Calculated properties

DFT-PBE predicts that cadmium metastannate (R32, No. 155) has an average electron effective mass of 0.14 m0.
r2SCAN+rVV10 predicts that Ta2O5 (Cmmm) (remark: doubtful: it includes the strain energy of another functional's geometry) has a formation enthalpy of -3.1 eV per atom. In the lab, Ta2O5 (phase not stated) shows a formation enthalpy of -3.028 eV/atom (298 K, combustion calorimetry).
DFT-r2SCAN gives the niobium aluminum carbide Nb2Al3C4 (P63/mmc, No. 194) a theoretical energy band gap of 0.0 eV.
DFT-PBE predicts that the tantalum tungsten carbide Ta3W2C5 (I4/mmm, No. 139) ((001) biaxial strain, ε = +1.6%) has an a of 3.187 Å, a cell length c of 22.09 Å, a mass density of 14.37 g/cc, a ⟨d_NN⟩ of 2.199 Å, a minimum first-shell coordination distance d_min of W of 2.206 Å and a distance from tungsten to the furthest atom in its first coordination sphere of 2.253 Å.
SevenNet-l3i5 (machine-learned potential) predicts that the strontium manganese nickel oxide Sr2MnNiO6 (P4/mmm, No. 123) has an elastic constant C44 of 61.07 GPa.
PET-MAD-S 1.6 (machine-learned potential) gives rocksalt lead monotelluride a formation enthalpy of -0.5 eV per atom. Experiment gives it a formation enthalpy of -70.2 kJ/mol, or -0.364 eV/atom (NaCl type (B1), 298 K).
optB88-vdW gives Pt3S2Se4 (C2/m, No. 12) ((001) biaxial strain, ε = -2.4%) (remark: doubtful: it relaxed to a cell whose proportions differ from the given one's by over 8%) a V/N of 21 A^3/atom.
PET-OMat-S (machine-learned potential) predicts that ordered Sn0.5Ge0.5Se (Pm, No. 6) has a bulk modulus K of 33 GPa.
MACE-MPA-0+D3(BJ) (machine-learned potential) gives Zr2S3Se (P3m1) a bulk modulus K of 41 GPa.
DFT-PBEsol gives ordered Ta0.5Nb0.5C (Pmm2, No. 25) a v_t (polycrystal) of 3.389 km/s and a Θ_D (elastic) of 502.6 K.
DFT-r2SCAN gives ordered PbZr0.5Ti0.5O3 (Fm-3m, No. 225) a theoretical energy band gap of 2.8 eV.
DFT (LDA) gives SrNiSnH (P4/nmm) a formation enthalpy of -0.5 eV per atom.
DFT (LDA) predicts that the titanium tin tungsten selenide TiSnWSe6 (Cm, No. 8) (remark: doubtful: it includes the strain energy of another functional's geometry) has a formation enthalpy of -0.6 eV per atom.
DFT (LDA) predicts that a sheet of TiS2 has an a of 3.322 Å, a ⟨d_NN⟩ of 2.385 Å and a thickness excluding van der Waals radii of 2.836 Å.
DFT-r2SCAN gives Cd3STe2 (Cm, No. 8) (1 GPa) an a of 19.28 Å, a unit cell dimension b of 4.452 Å, a cell length c of 8.930 Å, a mass density of 5.563 g/cc, a ⟨d_NN⟩ of 2.652 Å and a minimum first-shell coordination distance d_min of S of 2.539 Å.
MACE-MPA-0 (machine-learned potential) gives the bismuth ruthenium oxide BiRuO3 (R3c, No. 161) ((11-20) biaxial strain, ε = -1%) a ΔE vs. the undeformed cell of 0.905 meV per atom and an avg. in-plane stress (+ = tension) of -1.170 GPa.
DFT-r2SCAN predicts that ordered Ti0.5Zr0.5Ge (Cmmm, No. 65) (5 GPa) has a V/N of 17 A^3/atom.
DFT-PBEsol predicts that RuNiAl2 (Pmmm) (P4/mmm order with 33% unlike pairs) has a mass density of 7.053 g/cc and a ⟨d_NN⟩ of 2.537 Å.
DFT-PBE predicts that Ca4Te3Se (Pm-3m) has a theoretical minimum vertical band gap of 1.655 eV.
DFT-PBEsol gives SrGa2As2 (P21/c) an average electron effective mass of 0.31 m0.
DFT-PBEsol gives fcc nickel a DOS within ~0.2 eV of E_F of 1.644 states/eV per atom, an average electron speed at the Fermi level of 2.885 10⁵ m/s, an electron spin polarization in an energy window around E_F of -79.29 %, a G_Hill of 108.8 GPa, a modulus of elasticity (Hill average) of 282.0 GPa and an elastic constant C11 of 318.9 GPa. In experiments on it, the shear modulus is 80 GPa, the Young's modulus is 199.5 GPa (soft) and the C11 is 250 GPa (298 K).
DFT-PBE predicts that the tungsten iridium oxide WIrO6 (P4/mmm, No. 123) (+2.4% [001] uniaxial strain) has a DOS within ~0.2 eV of E_F of 0.407 states/eV per atom.
optB88-vdW predicts that NbAg2 intermetallic (I4/mmm, No. 139) (9 GPa) has a DOS within ~0.2 eV of E_F of 0.690 states/eV per atom and an average electron speed at the Fermi level of 5.423 10⁵ m/s.
PBE+U predicts that V2K2O3F2 (C2/m, No. 12) has a maximum spin magnetic moment on a single atom of 1.840 μ_B.